CoPt2Cu3 in Pmmm, orthorhombic, biaxially strained by +0.5% in the (001) plane | HSE06 | net magnetization: 0.44 Bohr magnetons per atom
ordered Zr0.5Ti0.5SnSe in P4mm, tetragonal | N12 | mean atomic volume: 20.4 Å^3/atom